Calculated properties

## MoNi2Si2 (I4/mmm)
GGA-PBEsol results
elastic constant C44: 80.37 GPa
Poisson's ratio (Hill): 0.393

## Na4NpO5 (I4/m)
SevenNet-0 (machine-learned potential) results
elastic constant C44: 37.16 GPa
Poisson's ratio (Hill): 0.236
polycrystalline P-wave velocity: 4.177 km/s
speed of sound (shear waves, polycrystal): 2.455 km/s
Θ_D (elastic): 338.6 K

## Ni4Ag3 (I4/mmm)
EAM (force field) results
elastic constant C44: 61.42 GPa
Poisson's ratio (Hill): 0.359
polycrystalline P-wave velocity: 4.116 km/s
speed of sound (shear waves, polycrystal): 1.930 km/s
Θ_D (elastic): 268.2 K

## MgPb4S3Se2 (I4/mmm)
PET-OMAD-S (machine-learned potential) results
elastic constant C44: 14.36 GPa
Poisson's ratio (Hill): 0.261
polycrystalline P-wave velocity: 3.377 km/s
speed of sound (shear waves, polycrystal): 1.921 km/s
Θ_D (elastic): 215.8 K

## Hg2Mg3S4Se (R3m)
SevenNet-0 (machine-learned potential) results
elastic constant C44: 11.06 GPa
Poisson's ratio (Hill): 0.365
polycrystalline P-wave velocity: 3.893 km/s
speed of sound (shear waves, polycrystal): 1.792 km/s
Θ_D (elastic): 204.5 K

## Pt2SeO (P4/mmm)
MACE-MPA-0 (machine-learned potential) results
elastic constant C44: 3.13 GPa
Poisson's ratio (Hill): 0.453

## MgGe2 (R-3m)
PET-MAD-S 1.6 (machine-learned potential) results
elastic constant C44: 27.25 GPa
Poisson's ratio (Hill): 0.275
polycrystalline P-wave velocity: 4.701 km/s
speed of sound (shear waves, polycrystal): 2.621 km/s
Θ_D (elastic): 317.9 K

## NiPbBr6 (R-3)
r²SCAN results
elastic constant C44: 14.85 GPa
Poisson's ratio (Hill): 0.324
polycrystalline P-wave velocity: 2.757 km/s
speed of sound (shear waves, polycrystal): 1.407 km/s
Θ_D (elastic): 153.2 K

## Hf6RhGa2 (P-62m)
SevenNet-0 (machine-learned potential) results
elastic constant C44: 18.26 GPa
Poisson's ratio (Hill): 0.452
polycrystalline P-wave velocity: 3.221 km/s
speed of sound (shear waves, polycrystal): 0.956 km/s
Θ_D (elastic): 119.7 K

## LiZrIrSn (F-43m)
GGA-PBEsol results
elastic constant C44: 105.2 GPa
Poisson's ratio (Hill): 0.279
polycrystalline P-wave velocity: 5.005 km/s
speed of sound (shear waves, polycrystal): 2.770 km/s
Θ_D (elastic): 360.8 K

## Zr2PtPdGa2 (P-6m2)
SevenNet-l3i5 (machine-learned potential) results
elastic constant C44: 21.22 GPa
Poisson's ratio (Hill): 0.402
polycrystalline P-wave velocity: 4.185 km/s
speed of sound (shear waves, polycrystal): 1.695 km/s
Θ_D (elastic): 219.7 K

## Mn8Ru3Pd (P4/mmm)
r²SCAN results
remark: doubtful: it relaxed to a cell whose proportions differ from the given one's by over 8%
elastic constant C44: 120.8 GPa
highest spin magnetic moment among all atomic sites: 3.924 μB

## Nb5CrMn4 (P4/mmm)
PET-OMat-S (machine-learned potential) results
elastic constant C44: 59.26 GPa
Poisson's ratio (Hill): 0.326
polycrystalline P-wave velocity: 6.103 km/s
speed of sound (shear waves, polycrystal): 3.100 km/s
Θ_D (elastic): 423.4 K

## Ti6CoPd (I4/mmm)
SevenNet-l3i5 (machine-learned potential) results
remark: doubtful: it relaxed to a cell whose proportions differ from the given one's by over 8%
elastic constant C44: 28.65 GPa
Poisson's ratio (Hill): 0.396
polycrystalline P-wave velocity: 5.347 km/s
speed of sound (shear waves, polycrystal): 2.215 km/s
Θ_D (elastic): 298.4 K

## HfTiAsB (P63mc)
PET-MAD-S 1.6 (machine-learned potential) results
elastic constant C44: 138.1 GPa
Poisson's ratio (Hill): 0.212
polycrystalline P-wave velocity: 5.890 km/s
speed of sound (shear waves, polycrystal): 3.560 km/s
Θ_D (elastic): 469.6 K

## BaIn2O4 (R-3m)
HSE06+D3 results
elastic constant C44: 39.64 GPa
Poisson's ratio (Hill): 0.362

## HoKSe2 (R-3m)
PET-OMat-S (machine-learned potential) results
elastic constant C44: 21.93 GPa
Poisson's ratio (Hill): 0.237
polycrystalline P-wave velocity: 3.625 km/s
speed of sound (shear waves, polycrystal): 2.128 km/s
Θ_D (elastic): 227.9 K

## CoPd7 (Fm-3m), on the lattice of CoFe7
GGA-PBEsol results
elastic constant C44: 365.5 GPa
highest spin magnetic moment among all atomic sites: 1.535 μB
Poisson's ratio (Hill): 0.385
polycrystalline P-wave velocity: 8.624 km/s
speed of sound (shear waves, polycrystal): 3.734 km/s
Θ_D (elastic): 582.3 K

## Sc2TiPd (P4/mmm)
MACE-MPA-0 (machine-learned potential) results
elastic constant C44: 35.58 GPa
Poisson's ratio (Hill): 0.378
polycrystalline P-wave velocity: 4.505 km/s
speed of sound (shear waves, polycrystal): 1.995 km/s
Θ_D (elastic): 251.0 K

## Zn4O3Te (I-42m)
GGA-PBEsol results
elastic constant C44: 43.90 GPa
Poisson's ratio (Hill): 0.370
polycrystalline P-wave velocity: 4.828 km/s
speed of sound (shear waves, polycrystal): 2.194 km/s
Θ_D (elastic): 300.2 K

## LuSbO4 (I41/amd), on the lattice of LuVO4
r²SCAN results
elastic constant C44: 51.27 GPa
Poisson's ratio (Hill): 0.397
polycrystalline P-wave velocity: 6.111 km/s
speed of sound (shear waves, polycrystal): 2.529 km/s
Θ_D (elastic): 363.9 K

## ordered CdS0.2Se0.8 (I4/m)
PET-OMat-S (machine-learned potential) results
elastic constant C44: 28.35 GPa
Poisson's ratio (Hill): 0.286
polycrystalline P-wave velocity: 3.941 km/s
speed of sound (shear waves, polycrystal): 2.156 km/s
Θ_D (elastic): 251.0 K

## Ag2AuIn (P4/mmm)
PET-OMat-S (machine-learned potential) results
elastic constant C44: 20.67 GPa
Poisson's ratio (Hill): 0.411

## RbRhSe2 (R-3m)
PET-OMat-S (machine-learned potential) results
elastic constant C44: 24.49 GPa
Poisson's ratio (Hill): 0.270
polycrystalline P-wave velocity: 3.827 km/s
speed of sound (shear waves, polycrystal): 2.147 km/s
Θ_D (elastic): 244.4 K